Calculated properties

Compound	Space group	System	Functional	Bader charge on Ga at the saddle point [e]	Magnetic moment of Ga at the transition state [Bohr magnetons]	Transition-state relaxation volume [Å3]	d_min(Ga-P) at the TS [angstrom]	d_min(Ga-Mo) at the TS [angstrom]
MoP	#187	Ga diffusing interstitially	r2SCAN meta-GGA	0.15	0	17.3	2.27	2.44